{"compound": "Ru1 Se1 Te1", "space_group": "P213", "system": "temperature: 300, carriers: electrons, doping: 19", "method": "r²SCAN", "ratio of the best axis's peak power factor with electrons at 300 K by AMSET to the worst axis's at that doping": 1.0, "peak figure of merit with electrons at 300 K for an assumed lattice": 0.41, "electrons' deformation potential [eV]": 1.1, "electronic permittivity, as AMSET was given it": 16.7}
{"compound": "Al3 Sr1", "space_group": "Cmcm", "method": "r²SCAN", "net moment [μB per atom]": 0.00}